Simulation summary

We ran PBEsol on the point defect Ge_{O} in NiO (nickel oxide) in R-3m (1-in-32 replacement) and found that its lattice constant a is 2.949 Å, its lattice constant c is 7.106 Å, its mean distance from the doped site to its 6 nearest neighbours is 2.169 Å and its change in volume per atom is 2.070 %.